Computed values

Q: What does r2SCAN give for polar orthorhombic (Pca21) ZrO2 with Y on 9.38% of the cation sites and V on 9.38% of the cation sites (stress-free, single Zr26Y3V3O64 special quasirandom structure, collective polarization reversal through the nonpolar tetragonal intermediate) (remark: not checked against measurements; the polar phase is strongly distorted)?
A: The polarization reversal barrier is 21.0 meV per formula unit, the energy of the switched state referenced to the as-built state, dopants staying on the same sites is 9.8 meV per formula unit and the Ps along c (ΔP/2) is 33.8 μC/cm2.

Task: estimate the HSE06 on r2SCAN+rVV10 geometries result for polar orthorhombic (Pca21) ZrO2 with Al on 3.12% of the cation sites and V on 3.12% of the cation sites (σ = 0, Zr30AlVO64 SQS (one configuration), homogeneous P reversal through Pbcm, O anions traversing the metal planes) (remark: not checked against measurements).
Answer: polarization reversal barrier 163.0 meV per formula unit

Task: estimate the r2SCAN+rVV10 result for polar orthorhombic ZrO2 (space group 29) with a cation-site Sn fraction of 6.25% (Zr30Sn2O64 SQS (one configuration), (001) film strained biaxially by -2%, collective polarization reversal with role reversal of polar and spacer layers) (remark: not checked against measurements).
Answer: polarization reversal barrier 46.3 meV per formula unit, energy of the switched state referenced to the as-built state, dopants staying on the same sites 0.0 meV per formula unit and Ps along c (ΔP/2) 59.4 μC/cm2

Q: What does PBEsol give for polar orthorhombic HfO2 (space group 29) with a cation-site Sn fraction of 6.25% (Hf30Sn2O64 SQS (one configuration), (001) film strained biaxially by -2%, collective polarization reversal with role reversal of polar and spacer layers) (remark: not checked against measurements)?
A: The polarization reversal barrier is 81.2 meV per formula unit, the energy of the switched state referenced to the as-built state, dopants staying on the same sites is 0.0 meV per formula unit and the Ps along c (ΔP/2) is 59.3 μC/cm2.

Task: estimate the r2SCAN+rVV10 result for polar orthorhombic (Pca21) Hf0.5Zr0.5O2 with Ba on 3.12% of the cation sites and Ta on 6.25% of the cation sites (stress-free, single Zr15Hf14Ta2BaO64 special quasirandom structure, collective polarization reversal through the nonpolar tetragonal intermediate) (remark: not checked against measurements).
Answer: polarization reversal barrier 53.3 meV per formula unit, energy of the switched state referenced to the as-built state, dopants staying on the same sites -8.3 meV per formula unit and Ps along c (ΔP/2) 54.0 μC/cm2

Task: estimate the HSE06 on r2SCAN+rVV10 geometries result for Mg/W co-substituted wurtzite GaN with cation-site fractions of 37.5% Mg and 12.5% W (stress-free, single Ga24Mg18W6N48 special quasirandom structure, collective polarization reversal through the hexagonal-BN-like intermediate) (remark: not checked against measurements; an electronic state is unsure).
Answer: polarization reversal barrier 129.5 meV per formula unit

Q: What does r2SCAN+rVV10 give for polar orthorhombic Hf0.5Zr0.5O2 whose cation sites are 6.25% La and 3.12% Ce, with 1.56% of the O sites vacant to compensate (zero stress, single Zr15Hf14La2CeO63 SQS, lowest-energy unconstrained switching path found, 32 f.u. reversed) (remark: not checked against measurements)?
A: The polarization reversal barrier is 37.2 meV per formula unit.

Task: estimate the LDA result for Sc-doped polar orthorhombic Hf0.5Zr0.5O2 (Pca2₁) with Sc on 12.5% of cation sites and charge-compensating vacancies on 3.12% of O sites (Hf14Zr14Sc4O62 SQS (one configuration), (001) film strained biaxially by 0%, collective polarization reversal with role reversal of polar and spacer layers) (remark: not checked against measurements).
Answer: polarization reversal barrier 35.3 meV per formula unit, energy of the switched state referenced to the as-built state, dopants staying on the same sites 34.1 meV per formula unit and Ps along c (ΔP/2) 38.5 μC/cm2

Q: What does PBEsol give for wurtzite Zn0.67Mg0.33O with Al on 12.5% of the cation sites and compensating vacancies on 6.25% of the cation sites (stress-free, one quasi-random Zn23Mg16Al6O48 cell, lowest unconstrained path found for polarization reversal in 48 formula units) (remark: not checked against measurements)?
A: The polarization reversal barrier is 21.2 meV per formula unit.

Task: estimate the PBEsol result for polar orthorhombic (Pca21) Hf0.5Zr0.5O2 with Sc on 6.25% of the cation sites and W on 3.12% of the cation sites (stress-free, single Zr15Hf14Sc2WO64 special quasirandom structure, collective polarization reversal through the nonpolar tetragonal intermediate) (remark: not checked against measurements).
Answer: polarization reversal barrier 59.7 meV per formula unit, energy of the switched state referenced to the as-built state, dopants staying on the same sites -0.9 meV per formula unit and Ps along c (ΔP/2) 54.0 μC/cm2

Q: What does r2SCAN give for La-doped polar orthorhombic Hf0.75Zr0.25O2 (Pca2₁) with La on 12.5% of cation sites and charge-compensating vacancies on 3.12% of O sites (unstressed, a single quasi-random Hf21Zr7La4O62 supercell, uniform P reversal in which polar and spacer layers trade places) (remark: not checked against measurements)?
A: The polarization reversal barrier is 88.4 meV per formula unit, the energy of the switched state referenced to the as-built state, dopants staying on the same sites is 80.9 meV per formula unit and the Ps along c (ΔP/2) is 38.4 μC/cm2.

Task: estimate the LDA result for wurtzite AlN with Ca on 8.33% of the cation sites and Ti on 8.33% of the cation sites ((0001) film at 0% biaxial strain, one quasi-random Al40Ca4Ti4N48 cell, lowest unconstrained path found for polarization reversal in 48 formula units) (remark: not checked against measurements).
Answer: polarization reversal barrier 81.7 meV per formula unit